Computed values

Calculations on CuScTe2(100) surface [C2/m] with r2SCAN+rVV10 yield a valence band maximum below the vacuum level of 4.98 eV. With DFT (r2SCAN), we obtain for SnGeO4(110) surface [P-421m] a valence band maximum below the vacuum level of 7.81 eV. With r2SCAN+rVV10, we obtain for Ba2Ca2Bi3(10-1) surface [C2/m] a valence band maximum below the vacuum level of 3.38 eV. Calculations on GeSb2S4(0001) surface [R-3m] with r2SCAN+rVV10 yield a valence band maximum below the vacuum level of 5.74 eV. With r2SCAN+rVV10, we obtain for Ag2MgGeTe4(001) surface [I-42m] a valence band maximum below the vacuum level of 5.16 eV. With DFT (r2SCAN), we obtain for the (001) surface of perovskite NaSbO3 [Pnma] a valence band maximum below the vacuum level of 7.02 eV. With DFT (r2SCAN), we obtain for As2TeSe2(100) surface [C2/m] a valence band maximum below the vacuum level of 5.09 eV. With DFT (r2SCAN), we obtain for the (100) surface of Bi2Os2O7 [Fd-3m] a valence band maximum below the vacuum level of 4.51 eV. With DFT (r2SCAN), we obtain for the (01-12) surface of Al3O3N [R-3m] a valence band maximum below the vacuum level of 5.50 eV. Calculations on La2Ga4O9(201) surface [Pbam] with DFT (r2SCAN) yield a valence band maximum below the vacuum level of 6.01 eV. Calculations on Na2HgSiTe4(100) surface [I-4] with r2SCAN+rVV10 yield a valence band maximum below the vacuum level of 5.37 eV. Calculations on the (121) face of yttrium orthocobaltite (YCoO3) [Pnma] (no spin) with r2SCAN+rVV10 yield a valence band maximum below the vacuum level of 5.63 eV.